1. (0001)-oriented wurtzite AlN between shorted (110)-oriented tungsten electrodes, 8 cation planes thick, bcc W strained to fit the film, abrupt single-domain model, polarized from bottom to top, with one N vacancy in the layer of cation plane 5 from the bottom, one per 42 Å², neutral cell: PBEsol on r2SCAN+rVV10 geometries (remark: not checked against measurements) E_f(vacancy) (vs. N2 at 0 K, uncorrected) 5.35 eV